First-principles data

[HSE06 on r²SCAN geometries] amorphous In-Ga-Zn oxide (In:Ga:Zn = 2:1:1), O atom (bonded to 1 In, 1 Ga and 1 Zn; 3.93 Å from the defect) at an O vacancy (charge +2; the missing O was bonded to 1 In, 2 Ga and 1 Zn; nearest metals Ga at 2.1 Å, Ga at 2.2 Å, In at 2.7 Å, Ga at 3.0 Å and Zn at 3.1 Å) (remark: such values missed their lab check; a learned potential made the glass; includes a lasting rearrangement of the glass): quadrupole coupling C_Q of ¹⁷O = 4.75 MHz
[hybrid DFT (HSE06)] alpha-Al2O3 (space group R-3c), Os on Al's site, net spin 3 μB at charge +2 and 2 μB at charge +1 (remark: such energies were too low in their lab check): vertical emission energy if radiative (electron capture at charge +2) = 4.80 eV, vertical photoionization energy (electron release from charge +1) = 6.90 eV, vertical emission energy if radiative (hole capture at charge +1) = 1.22 eV, vertical photoionization energy (hole release from charge +2) = 3.31 eV
[ωB97M-V//r²SCAN+rVV10] Sn(NMe2)4 adsorbed on amorphous HfO2 with 6.7 OH per nm², coverage 0.84 per nm², reacted: SnC8H25N4 (with H from the surface, on Hf and O) (remark: not checked against measurements; one small patch, and a learned potential made the glass; other products may be lower): reactive adsorption energy from the gas (negative if exothermic) = -2.52 eV
[DFT (r2SCAN)] Al-site Si at the [1-10] symmetric tilt Σ3 (111) grain boundary in CsCl-type NiAl, substituting for Al 1.8 Å from the boundary plane, one solute atom per 0.57 nm² (remark: not checked against measurements): segregation energy from a substitutional site in bulk NiAl (negative if bound) = -0.17 eV
[RPBE ΔSCF on r²SCAN+rVV10 geometries] clean W(110) surface, O atom (bonded to C, and to 2 W of the surface; one of 2 alike) of intact adsorbed tricarbonyl(2,3-dimethylbutadiene)ruthenium, coverage 0.88 per nm² (remark: not checked against measurements; at best metastable, as a reacted form is lower): core-level O 1s binding-energy shift (relative to O bonded to C in gaseous Ru(dmbd)(CO)3, after adding the adsorbate-free surface's work function) = -2.85 eV
[PBEsol ΔSCF on r²SCAN+rVV10 geometries] clean NiSi(010) (Pnma setting, b the shortest axis), surface Ni atom (bonded to 5 Si, and to Ta of the adsorbate; level with the adsorbate-free surface's top heavy atom) beside intact adsorbed TaCl5, coverage 0.89 per nm² (remark: its lab check passed, but had no case like this; the thin slab distorts; the surface is metastable, as it has a lower form; at best metastable, as a reacted form is lower): core-level Ni 2p3/2 binding-energy shift (relative to the substrate's own line) = -0.15 eV
[r²SCAN+rVV10] clean anatase TiO2(101), ligand transfer O* + SO2Cl2 → O-SO2Cl* + Cl*, which hands Cl to a top Ti atom (originally bonded to 5 O), 1.55 nm² cell (remark: not checked against measurements): adsorption energy before reaction (negative if bound) = -0.67 eV, reaction energy (from the separated reactants to the product) = -1.64 eV, reaction energy (from the separated reactants to the product, at the best site found) = -2.02 eV
[rev-vdW-DF2//r²SCAN+rVV10] (110) surface of molybdenum with one adatom, reaction Mo* + 2 HCOOH(g) → Mo(HCOO)2(g) + H2(g) at the added Mo atom (originally bonded to 4 Mo), 1.75 nm² cell (remark: not checked against measurements): overall reaction energy per atom removed = 1.90 eV
[PBEsol + dilute-defect thermodynamics] orthorhombic NiAl3 (space group Pnma), 0.2 at.% excess Ni (remark: the same calculation in r2SCAN missed its lab check on diffusion in compounds): effective activation energy at 300 °C of diffusion by the Al vacancy, formation plus migration (along c) = 1.67 eV, effective activation energy at 300 °C of diffusion by the Al interstitial, formation plus migration (along c) = 2.99 eV, effective activation energy at 300 °C of diffusion by the Ni interstitial, formation plus migration (along c) = 1.72 eV
[DFT (r2SCAN)] In in the symmetric tilt Σ3(111)/[1-10] GB of fcc Cu, one solute atom per 0.66 nm² (remark: this method missed its lab check): segregation energy from a substitutional site in bulk Cu (negative if bound) (most stable site) = 0.01 eV
[hybrid DFT (HSE06)] oxygen vacancy in 4:2:3 amorphous In-Ga-Zn oxide (In:Ga:Zn cation ratio), mean over 4 sites with 3 In + 1 Zn around the O site (remark: a learned potential made the glass; probably too shallow; leaves out levels buried in the valence band; some of its traps are shallow in r2SCAN, and may ionise in a larger cell): filled Kohn-Sham defect level relative to the conduction band minimum (charge 0) = -0.76 eV
[r²SCAN+rVV10] crystalline CaF2 (space group Fm-3m), etch reaction CaF2(s) + Hhfac(g) → CaF(hfac)(g) + HF(g): overall reaction energy per atom removed = 3.77 eV
[HSE06-D3(BJ)//r²SCAN+rVV10 with a ωB97M-V cluster correction] Ge(100)-(2×1), with one H on each dimer atom, etch step (*Ge)GeF3 + H2O(g) → *GeH + GeF3(OH)(g) (H2O breaking the last Ge-Ge back bond; once the site has reacted with 2 HF), 1.28 nm² cell (remark: not checked against measurements): adsorption energy before reaction (negative if bound) = -0.31 eV
[HSE06-D3(BJ)] β-Si3N4(10-10) with 4.5 NH2 and 4.5 NH per nm², band of the scissor of NH2 bonded to Si (6 modes per cell), 1.3 nm² cell (remark: such values missed their lab check in r2SCAN+rVV10): harmonic wavenumber (intensity-weighted mean) = 1589 cm-1
[HSE06-D3(BJ)//r²SCAN+rVV10 with a ωB97M-V cluster correction] Si(100)-(2×1), with one Cl on each dimer atom, etch step (*Si)SiCl3 + Cl(g) → *Si• + SiCl4(g) (Cl• breaking the last Si-Si back bond; once the site has reacted with 2 Cl2; Ge in place of one of the site's Si neighbours), 1.18 nm² cell (remark: r2SCAN+rVV10 missed its lab check on barriers; a lower path may exist; includes the strain of a crowded layer; semilocal DFT tends to lower or remove radicals' barriers; without the halogen atom's spin-orbit coupling): transition-state energy (relative to the separated reactants) = 0.45 eV
[RPBE//rev-vdW-DF2] SiHCl* dissociation to SiH* + Cl* at the (0001) surface of cobalt (remark: not checked against measurements): reaction energy (each species adsorbed separately) = -0.38 eV